Formula	Space group	Case	Functional	Result
CsNb2O7Sc	P4/mmm	-	MACE-MPA-0 (machine-learned potential)	volume 16 Å3/atom
BrI5Sn3	P3m1	keeping the Ge3BrI5 lattice	HSE06@PBE	calculated band gap 1.8 eV
NbO5Sb	Cc	-	SevenNet-l3i5 (machine-learned potential)	frequency of the lowest Γ-point optical mode (negative values denote imaginary frequencies) 108.9 cm⁻¹
Sr2TiMoO6	P4/mmm	-	PBEsol	density 5.733 g/cm^3; average nearest-neighbor distance ⟨dNN⟩ 2.102 Å; unit cell dimension a 3.904 Å; lattice parameter c 7.889 Å; mean Sr-site bond distance (CN = 12) 2.771 Å
C2HfSi	P3m1	+2% strain along the [0001] axis, no transverse cell relaxation	PBEsol	me* 0.37 m₀
B2 CoFe	-	-	LDA	D(E) averaged from about 0.2 eV below to about 0.2 eV above EF 0.850 states/eV per atom; ⟨vF⟩ 3.379 10⁵ m/s; spin polarization near the Fermi level -61.01 %; GH 98.94 GPa; Young's modulus (Voigt–Reuss–Hill average) 260.2 GPa; C11 305.0 GPa
Al2BaO6Zr	R32	external pressure of 1.5 GPa	PBEsol	volume 11 Å3/atom
N2TaTi	P4/mmm	-	AM05	D(E) averaged from about 0.2 eV below to about 0.2 eV above EF 0.440 states/eV per atom